| crystal | space group | theory | formation energy [eV atom⁻¹] |
|---|---|---|---|
| monoclinic Mg3PCl3 | Pm, monoclinic | HSE06 | -1.46 |